## Ga3In4As2Sb5 [No. 1], neutral gallium-on-arsenic antisite (next to 1 Ga and 5 In), simulation box of 28 atoms
r²SCAN results
near-Fermi-level density of states (DOS, window half-width ≈ 0.4 eV): 0.478 states/eV per atom

## U3Bi4 [I-43d]
r²SCAN results
near-Fermi-level density of states (DOS, window half-width ≈ 0.4 eV): 1.069 states/eV per atom
spin polarization around the Fermi energy: 47.89 %
maximum atom-resolved spin moment: 2.471 μB
experimental value: ordered moment = 1.96 μB (Th3P4 type, for U, U1-4 sites, net moment along [001])